DFT-PBE gives the (110) surface of PdPtS2 (space group Pmm2) (15.1 Å film) an electron affinity χ of 5.19 eV.